DFT results

[DFT (PBEsol)] RuCoNiAl (F-43m): elastic tensor component C12 = 202.7 GPa, elastic tensor component C44 = 156.2 GPa, maximum local spin moment = 0.969 μ_B, isotropic Poisson ratio (VRH) = 0.348
[DFT (PBEsol)] Cu2AgCo (P-6m2): elastic tensor component C12 = 148.2 GPa, elastic tensor component C13 = 98.66 GPa, elastic tensor component C33 = 260.8 GPa, elastic tensor component C44 = 45.96 GPa, maximum local spin moment = 1.702 μ_B, isotropic Poisson ratio (VRH) = 0.349
[DFT (PBEsol)] AgCo (P63/mmc): elastic tensor component C12 = 153.1 GPa, elastic tensor component C13 = 86.71 GPa, elastic tensor component C33 = 236.8 GPa, elastic tensor component C44 = 42.57 GPa, maximum local spin moment = 1.737 μ_B, isotropic Poisson ratio (VRH) = 0.339
[DFT (PBEsol)] MnFeTe2 (P-3m1): elastic tensor component C12 = 54.47 GPa, elastic tensor component C13 = 48.36 GPa, elastic tensor component C33 = 124.8 GPa, elastic tensor component C44 = 54.70 GPa
[DFT (PBE)] TiNbN2 (P-6m2): elastic tensor component C12 = 167.5 GPa, elastic tensor component C13 = 94.79 GPa, elastic tensor component C33 = 723.1 GPa, elastic tensor component C44 = 140.7 GPa, maximum local spin moment = 0.494 μ_B
[DFT (PBE)] NiVSi (F-43m): elastic tensor component C12 = 129.9 GPa, elastic tensor component C44 = 86.01 GPa, maximum local spin moment = 0.807 μ_B
[DFT (PBEsol)] PdCoFe2 (P4/mmm): elastic tensor component C12 = 105.9 GPa, elastic tensor component C13 = 175.9 GPa, elastic tensor component C33 = 276.2 GPa, elastic tensor component C44 = 110.3 GPa, maximum local spin moment = 2.794 μ_B
[DFT (PBE)] Co2Rh (P-3m1): elastic tensor component C12 = 139.9 GPa, elastic tensor component C13 = 114.7 GPa, elastic tensor component C33 = 401.4 GPa, elastic tensor component C44 = 89.48 GPa, maximum local spin moment = 1.817 μ_B
[DFT (PBEsol)] NiPdFeMn (P4mm): elastic tensor component C12 = 63.96 GPa, elastic tensor component C13 = 158.5 GPa, elastic tensor component C33 = 254.2 GPa, elastic tensor component C44 = 108.0 GPa, maximum local spin moment = 3.452 μ_B, isotropic Poisson ratio (VRH) = 0.311